Formula, Method, B0 [GPa]
spinel NiRh2S4, r2SCAN, 103